pristine surface of amorphous Al2O3, surface Al atom (bonded to 5 O; 2.4 Å below the adsorbate-free surface's top heavy atom) beside reacted acetylacetone (enol) (split into C5H7O2 (on Al) and H (on O)), at a coverage of 0.90/nm² | r2SCAN ΔSCF on r2SCAN+rVV10 geometries (remark: one small patch, and a learned potential made the glass; other products may be lower) | XPS chemical shift of Al 2p3/2 from the substrate component 0.04 eV | Al 2p3/2 XPS shift due to initial-state effects, measured from the substrate's own peak -0.04 eV | Al 2p3/2 core-level shift from the substrate line (final-state part only) 0.08 eV
(111) surface of MgO, hydroxylated with 13.1 bridging OH per nm², band of the Si-O stretch of O bonded to three Mg and Si (mixed with the symmetric Mg-O stretch of O bonded to three Mg and Si; one mode per cell) at the reacting site after the step O-H* + SiMe3(NMe2) → O-SiMe3* + HNMe2, cell area 0.9 nm² | PBEsol (remark: the product may have lower forms) | mean bond distance of the stretching bonds 1.630 Å
amorphous mixed oxide of indium, gallium and zinc in the atomic proportions 1:1:2, O atom (bonded to 1 Ga and 2 Zn; to 2 Ga and 1 Zn without the defect; 3.49 Å from the defect) at interstitial H (charge +1; as a hydroxyl; nearest metals Ga at 2.5 Å, Zn at 2.6 Å, Ga at 2.7 Å, In at 2.7 Å and In at 2.8 Å) | r2SCAN (remark: such values missed their lab check; a learned potential made the glass; includes a lasting rearrangement of the glass) | ¹⁷O quadrupolar coupling constant C_Q 5.33 MHz | EFG asymmetry parameter η 0.28
Si(110) with a full layer of H, one on each top Si atom, etch step (*Si)(*SiH)2SiBr + Br(g) → (*SiH)2SiBr2 + *Si• (Br• breaking the Si-Si back bond), 1.25 nm² surface cell | HSE06-D3(BJ)//r2SCAN+rVV10 (remark: this method missed its lab check on barriers; a barrierless path may exist; a lower path may exist; semilocal DFT tends to lower or remove radicals' barriers; the etchant has already bound at the start; the saddle covers only part of the step; the saddle may be that of another motion) | E_a,rev 0.79 eV
amorphous Al2O3 on amorphous SiO2, O atom (bonded to 1 H at 0.97 Å and 2 Si at 1.71 to 1.76 Å; bonded to the added H; 2.3 Å into the amorphous SiO2 from the interface) at interstitial H (charge +1; 3.3 Å into the amorphous SiO2 from the interface) in a stack | HSE06 (remark: one small model of the interface) | oxygen partial atomic charge (IAO scheme, ground state) -0.75 e
O vacancy complexed with NH near the m-HfO2(001)/a-SiO2 heterointerface, m-HfO2 side of interface 1, defect-interface separation 0.2 Å | HISS (remark: one site in one model; a metastable level in HSE06; the same calculation in HSE06 missed its lab check) | (+1/0) charge transition level above the VBM of monoclinic HfO2 1.35 eV
Ti(NMe2)4 adsorbed on GaN(0001), with NH2 on three in four of the top Ga atoms and NH3 on the rest, 0.95 intact molecules per nm² | rev-vdW-DF2//r2SCAN+rVV10 (remark: not checked against measurements; the slab has an unscreened polarization field) | adsorption energy (negative if bound) -0.58 eV
monoclinic HfO2, La-Al pair (La_Hf–Al_Hf), charge -1, spin 1/2, about C1 symmetry, nucleus: Hf with 7 O at 2.02 to 2.30 Å, 3.59 Å from the atom with the most spin | DD-PBE0 on HSE06 geometries (remark: this charge is never the stable one; the isotropic part lacks core polarization) | isotropic component of the ¹⁷⁷Hf hyperfine tensor -7.80 MHz | ¹⁷⁷Hf anisotropic hyperfine parameter b (A∥ = a + 2b) 0.70 MHz
Cu(hfac)(vtms) adsorbed on Al-terminated θ-CuAl2(001) precovered with 5.5 C2H5 per nm², 1.83 nm² cell, hfac: hexafluoroacetylacetonate, vtms: vinyltrimethylsilane, SiC5H12 | r2SCAN+rVV10//rev-vdW-DF2 (remark: the same calculation in rev-vdW-DF2 missed its lab check on clean surfaces; the surface itself rearranges; it may split as it lands) | adsorption energy E_ads (negative = bound) -0.90 eV
4H-CSi (P6_3mc), Be-B pair (Be_Si–B_Si), ground-state structure at each charge state q | HSE06 (remark: not checked against measurements) | (−/0) charge transition level above the VBM 0.30 eV | d(E_T − E_V)/dp, 0/-1 level 0 meV/GPa | pressure coefficient of the (0/-1) transition level relative to the conduction band, as depth below the CBM 2 meV/GPa
the reaction SiCl2* → SiCl* + Cl* on Si-terminated Mo3Si(110) precovered with 4.4 Cl per nm², 1.35 nm² cell | rev-vdW-DF2 (remark: not checked against measurements) | reaction energy with each species adsorbed separately -0.07 eV
amorphous mixed oxide of indium, gallium and zinc in the atomic proportions 1:3:2, O atom (bonded to 2 In and 2 Ga at 1.86 to 2.38 Å), no defects, quench #8 | r2SCAN (remark: such values missed their lab check; a learned potential made the glass) | ¹⁷O quadrupolar coupling constant C_Q 3.73 MHz | EFG asymmetry parameter η 0.53
bare h-La2O3(0001), Cl atom (bonded to Si, and to La of the surface) of intact adsorbed SiMe3Cl, at a coverage of 0.83/nm² | HSE06 ΔSCF on r2SCAN+rVV10 geometries (remark: not checked against measurements; at best metastable, as a reacted form is lower; a little less sure, as it converged slowly) | Cl 2p3/2 XPS chemical shift from Cl bound to Si in gas-phase chlorotrimethylsilane (TMSCl) -0.51 eV
bare (110) face of InP, C atom (in C2H6N; bonded to 3 H and N; one of 2 alike) of reacted Sn(NMe2)4 (split into C6H18N3Sn (on In) and C2H6N (on P)), at a coverage of 0.68/nm² | PBEsol ΔSCF on r2SCAN+rVV10 geometries (remark: not checked against measurements; other products may be lower) | carbon 1s binding energy minus that of carbon bonded to 3 hydrogen atoms and one nitrogen atom in gaseous Sn(NMe2)4 -0.58 eV
amorphous In-Ga-Zn oxide (In:Ga:Zn = 3:2:1), O atom (neighbours Ga at 1.84 Å (which has 4 O), Ga at 2.00 Å (5 O), Zn at 2.05 Å (4 O), Zn at 2.18 Å (5 O)), defect-free, quenched sample 7, 1 eV broadening, energy scale calibrated to ZnO's measured peak | r2SCAN with half a core hole (remark: such values missed their lab check; a learned potential made the glass) | X-ray absorption onset E_onset at the O K edge (0.25 Mb criterion) 532.67 eV | spectral centroid E_c of the oxygen K-edge absorption in the range 528 to 548 eV 539.22 eV | energy of the 1st of 2 peaks in the oxygen K-edge X-ray absorption spectrum 535.4 eV | energy position of oxygen K-edge XANES peak 2 of 2 538.5 eV
the reaction Ni(CH2CHCH2)(Cp)* → Ni(Cp)* + CH2CHCH2* on Al/Ni-terminated NiAl(110) precovered with 12.8 Al per nm², 0.94 nm² cell | harmonic transition-state theory on optB88-vdW//rev-vdW-DF2 (remark: the same calculation in rev-vdW-DF2 missed its lab check on clean surfaces' barriers; the barrier may be far too high, as the path may not begin at the reactant's lowest pose; the surface itself rearranges; may be too fast, as any rise to the separated fragments isn't counted) | log10 of the reaction probability per incident gas molecule at 300 °C -0.1
zinc blende Al0.75Sc0.25N with compensating vacancies on 2.08% of the cation sites and compensating vacancies on 2.08% of the N sites, stress-free, one quasi-random Al35Sc12N47 cell | r2SCAN+rVV10 | volume per cation site 22.65 Å3
reaction SiN(CH3)2* → N(CH3)2* + Si* on Ni/Si-terminated NiSi(010) (axes b < a < c) | harmonic transition-state theory on optB88-vdW//rev-vdW-DF2 (remark: the same calculation in rev-vdW-DF2 missed its lab check on barriers) | log10 k_f(200 °C) in s⁻¹ 10.9 | log10 k_f(300 °C) in s⁻¹ 11.4 | log10 k_f(400 °C) in s⁻¹ 11.7 | log10(k_rev/s⁻¹) at 300 °C, per site at unit coverages 12.0
the reaction CH3OH* → CH3O* + H* on Al-terminated Ni2Al3(10-11) | r2SCAN+rVV10//rev-vdW-DF2 (remark: not checked against measurements) | reaction energy with each species adsorbed separately -1.53 eV
low-cristobalite SiO2(101) (single-silanol coverage: 4.9 nm⁻²), band of the symmetric C-H stretch of CH2 bonded to C and O (the lower in wavenumber of 2 such; one mode per cell) at the reacting site after the step O-HfCl3* + glycol → O-HfCl2(OCH2CH2OH)* + HCl (earlier: HfCl4 binds at O-H and loses Cl as HCl), cell area 1.6 nm² | rev-vdW-DF2 (remark: not checked against measurements; the product may have lower forms) | IR intensity per cell from the dynamic dipole normal to the surface 0.0 km/mol
Al(CH3)2Cl on the (001) face of Al/Cu-terminated η2-CuAl in the b < c < a setting | optB88-vdW//rev-vdW-DF2 (remark: the same calculation in rev-vdW-DF2 missed its lab check on binding energies) | ΔG of adsorption at 200 °C and a pressure of 10 Pa, harmonic adsorbate model -0.26 eV | ΔG of adsorption at 300 °C and a pressure of 10 Pa, harmonic adsorbate model 0.02 eV | ΔG of adsorption at 400 °C and a pressure of 10 Pa, harmonic adsorbate model 0.30 eV
amorphous indium-zinc oxide (2:1 In:Zn), O atom (bonded to 3 In and 1 Zn; 2.96 Å from the defect) at interstitial H (charge -1; as H on metal; nearest metals In at 1.7 Å, Zn at 1.8 Å, In at 2.1 Å, In at 3.3 Å and In at 3.4 Å) | r2SCAN (remark: not checked against measurements; a learned potential made the glass; usually not the lowest form at this charge; without the cell's charged background, about 0.2 eV higher per unit of positive charge; with the core hole its sign may differ) | initial-state oxygen 1s core-electron binding energy minus its mean value in the film without defects 0.11 eV | O 1s BE shift (initial state only, same atom, defective minus pristine) -0.20 eV
bixbyite In2O3 (Ia-3), Na interstitial (Na_i), defects of charge +1 at 1 × 10²⁰ cm⁻³, no scattering by free electrons or holes | HSE06 (partly with r2SCAN force constants) + T-matrix and Boltzmann transport (remark: the same calculation in r2SCAN missed its lab check on dopants that give free carriers; the defect's scattering is probably a little low) | phonon thermal conductivity degradation (T = 300 K) 8.6 % | increase in thermal resistivity at 300 K 7.4 m K/kW
Al on Si's site with added H near the interface of nitrided SiO2 on the polar faces of 4H-SiC, 4H-SiC (0001) Si-face/SiO2 after nitridation, interface 1, 0.5 Å into the 4H-SiC | r2SCAN (remark: one site in one model; shallow levels aren't counted; its depth differs with its charge) | thermodynamically stable charge state with E_F at the 4H-SiC valence band maximum 0.00 e | q(E_F = E_C), 4H-SiC -2 e
amorphous Ga_1Sn_1O_x | r2SCAN (remark: a learned potential made the glass; not checked against measurements) | mean Bader partial charge of gallium 1.98 e | mean Bader partial charge of tin 2.56 e | mean Bader partial charge of oxygen -1.30 e
aqueous-phase ligand substitution ([Cu(H2O)4]⁺ + C6H18N4 → [Cu(C6H18N4)]⁺ + 4 H2O), ligand, in any protonation state: triethylenetetramine | LC-ωPBE-D3(BJ)/SMD//B3LYP-D4 with no outer waters (remark: the same calculation in ωB97M-V/SMD missed its lab check; the method's mean absolute error on like measurements is 10.4 log units) | common logarithm of the equilibrium binding constant at 25 °C 27.6
production of NiPr2⁻ plus BCl2 by dissociative attachment of a free electron to vapor-phase BCl2(NiPr2) | ωB97M-V//ωB97X-D3(BJ) (remark: not checked against measurements) | reaction threshold energy from thermochemistry at 0 K 4.56 eV
amorphous indium-gallium oxide (2:1 In:Ga), O atom (bonded to 1 In and 3 Ga; 3.34 Å from the defect) at an O vacancy (charge +2; the missing O was bonded to 3 In; nearest metals In at 1.8 Å, In at 2.1 Å, In at 2.5 Å, In at 3.3 Å and Ga at 3.3 Å) | LAK on r2SCAN geometries (remark: such values missed their lab check; a learned potential made the glass; includes a lasting rearrangement of the glass) | ¹⁷O quadrupolar coupling constant C_Q 2.40 MHz
Zn2SnO4 (P4122) doped to 3.1×10²¹ cm⁻³ with F on the O sublattice (6.25% of sites), periodic array of neutral dopants, site beside 3 Zn and 1 Sn, at the undoped r2SCAN lattice, site symmetry 1, no SOC | HSE06 on r2SCAN geometries (remark: this method missed its lab check; another form is close in energy, and other methods may prefer it) | optical effective mass along the c axis (undoped host, rigid bands, same electron concentration) 0.556 mₑ | optical effective mass perpendicular to the c axis (undoped host, rigid bands, same electron concentration) 0.573 mₑ
TiO2 bulk (P42/mnm), etch reaction TiO2(s) + 4 Htfac(g) → Ti(tfac)4(g) + 2 H2O(g) (tfac = trifluoroacetylacetonate) | rev-vdW-DF2//r2SCAN+rVV10 (remark: only r2SCAN+rVV10 has a lab check's verdict) | overall reaction energy per atom removed 0.46 eV
gaseous MnCp(CO)(SMe2), name: carbonyl(cyclopentadienyl)(dimethyl sulfide)manganese | ωB97M-V without VV10//ωB97X-D3(BJ) (remark: not checked against measurements) | static electronic polarizability (α_xx + α_yy + α_zz)/3 21.6 Å3
amorphous gallium-zinc oxide (1:1 Ga:Zn), Zn atom (neighbours O at 1.92, 2.09 and 2.27 Å; nearest metal Zn at 2.65 Å; 3.43 Å from the defect) with the most spin in its sphere at an O vacancy holding one H (charge 0; as H on metal; the missing O was bonded to 2 Ga and 1 Zn; nearest metals Ga at 1.9 Å, Ga at 2.0 Å, Zn at 3.4 Å, Ga at 3.7 Å and Ga at 3.7 Å) | r2SCAN (remark: a learned potential made the glass; this form is never the stable one in HSE06) | N_s↑ − N_s↓ in the atom's PAW sphere 0.156 electrons | n_p↑ − n_p↓ within the atomic PAW sphere 0.075 electrons | d spin density integrated over the atom's PAW sphere -0.011 electrons